First-principles data

At the r2SCAN with half a core hole level, an O atom (neighbours Zn at 1.90 Å (which has 4 O), Zn at 2.02 Å (4 O), In at 2.21 Å (5 O), In at 2.56 Å (6 O)) in a-InGaZnO4 at a low density of 5.24 g/cm³ (defect-free melt-quenched model 7, after rearrangement to a lower-energy configuration, 1 eV broadening, energies calibrated against the measured peak of ZnO) (remark: not checked against measurements; a learned potential made the glass) shows an O K-edge XAS peak cross-section (1st of 2 peaks) of 1.11 Mb and an O K-edge absorption cross section at the 2nd of 2 peaks of 0.96 Mb.
At the r2SCAN with half a core hole level, an O atom (neighbours Ga at 1.80 Å (which has 4 O), Zn at 1.98 Å (4 O), Ga at 2.02 Å (5 O)) in amorphous Ga-Zn oxide (Ga:Zn = 1:1) (defect-free, quenched sample 6, 1 eV broadening, energy scale calibrated to ZnO's measured peak) (remark: not checked against measurements; a learned potential made the glass) shows an O K-edge XAS peak cross-section (1st of 3 peaks) of 1.18 Mb, an O K-edge absorption cross section at the 2nd of 3 peaks of 0.90 Mb and an O K-edge absorption cross section at the 3rd of 3 peaks of 0.83 Mb.
According to r2SCAN with a full core hole, an O atom (neighbours Ga at 1.83 Å (which has 4 O), Ga at 1.91 Å (5 O), Zn at 2.03 Å (5 O)) in amorphous gallium-zinc oxide (5:1 Ga:Zn) (melt-quench model no. 6, without defects, 1 eV smearing, energy calibration from the experimental ZnO peak position) (remark: not checked against measurements; a learned potential made the glass) has an O K-edge XAS peak cross-section (1st of 4 peaks) of 1.20 Mb, an O K-edge absorption cross section at the 2nd of 4 peaks of 0.75 Mb, an O K-edge absorption cross section at the 3rd of 4 peaks of 0.52 Mb and a photoabsorption cross-section σ at O K-edge peak 4 of 4 of 0.44 Mb.
At the r2SCAN with a full core hole level, an O atom (neighbours Ga at 1.84 Å (which has 4 O), Ga at 1.86 Å (5 O), In at 2.22 Å (6 O)) in a-InGaZnO (In:Ga:Zn = 1:3:2) (melt-quench model no. 8, without defects, 1 eV smearing, energy calibration from the experimental ZnO peak position) (remark: not checked against measurements; a learned potential made the glass) shows an O K-edge XAS peak cross-section (1st of 2 peaks) of 1.22 Mb and an O K-edge absorption cross section at the 2nd of 2 peaks of 0.80 Mb.